With MGGAC, we obtain for a neutral Ni-on-Ag antisite (site 2 of 2) in NiAg2Al4 in I4mm (35-atom cell) a density of states within about 0.4 eV of the Fermi level of 0.364 states/eV per atom.